Within DFT-r2SCAN, the (131) surface of BaCuSn3 (space group Cmmm) is found to have a ΔE_ads of undissociated NH₃ at the r²SCAN level of -0.64 eV.
The (11-20) surface of Sc2BiSe (space group R-3m) was studied in DFT-r2SCAN, where its ΔE_ads of undissociated NH₃ at the r²SCAN level equals -1.26 eV.
The (0001) face of Zr₂PS₂ (space group R3̄m) was studied in DFT-r2SCAN, where its ΔE_ads of undissociated NH₃ at the r²SCAN level equals -0.06 eV.
The (001) face of orthorhombic Ti₂NbAl was studied in DFT-r2SCAN, where its ΔE_ads of undissociated NH₃ at the r²SCAN level equals -1.06 eV.
Within DFT-r2SCAN, the (101) surface of La3ZnO (space group Imma) is found to have a ΔE_ads of undissociated NH₃ at the r²SCAN level of -0.78 eV.
Within DFT-r2SCAN, the (100) surface of Ni3InN (space group Pm-3m) is found to have a ΔE_ads of undissociated NH₃ at the r²SCAN level of -0.46 eV.
Within DFT-r2SCAN, the (130) face of Hf₂ZrAs (space group Cmcm) is found to have a ΔE_ads of undissociated NH₃ at the r²SCAN level of -1.31 eV.
The (101) face of Ta₆V₃Ni₃C₂ (space group Imm2) was studied in DFT-r2SCAN, where its ΔE_ads of undissociated NH₃ at the r²SCAN level equals -1.30 eV.
Within DFT-r2SCAN, the (110) surface of Heusler Ni2ZrGa (space group Fm-3m) is found to have a ΔE_ads of undissociated NH₃ at the r²SCAN level of -1.25 eV.
Within DFT-r2SCAN, the (201) surface of Er4SiTe3 (space group Cmmm) is found to have a ΔE_ads of undissociated NH₃ at the r²SCAN level of -1.10 eV.
Within DFT-r2SCAN, the (112) surface of La2Zn7Al (space group P-4m2) is found to have a ΔE_ads of undissociated NH₃ at the r²SCAN level of -0.88 eV.
Within DFT-r2SCAN, the (001) face of Zr₂P₃S (space group P4mm) is found to have a ΔE_ads of undissociated NH₃ at the r²SCAN level of -0.73 eV.
The (130) face of Ta₃GeC (space group Cmcm) was studied in DFT-r2SCAN, where its ΔE_ads of undissociated NH₃ at the r²SCAN level equals -1.16 eV.
The (001) face of BaMgSi (space group P4/nmm) was studied in DFT-r2SCAN, where its ΔE_ads of undissociated NH₃ at the r²SCAN level equals -0.48 eV.
Within DFT-r2SCAN, the (01-12) surface of CaLaNi2Si2 (space group P-3m1) is found to have a ΔE_ads of undissociated NH₃ at the r²SCAN level of -0.79 eV.
The (001) face of LuPb₂ (space group I4/mmm) was studied in DFT-r2SCAN, where its ΔE_ads of undissociated NH₃ at the r²SCAN level equals -0.20 eV.
The (101̄) face of Sc₆Se₅ (space group C2/m) was studied in DFT-r2SCAN, where its ΔE_ads of undissociated NH₃ at the r²SCAN level equals -0.96 eV.
Within DFT-r2SCAN, the (201) face of Zr₂CdIn (space group Cmmm) is found to have a ΔE_ads of undissociated NH₃ at the r²SCAN level of -1.14 eV.
The (001) surface of BaAu3In3 (space group Pmmn) was studied in DFT-r2SCAN, where its ΔE_ads of undissociated NH₃ at the r²SCAN level equals -0.63 eV.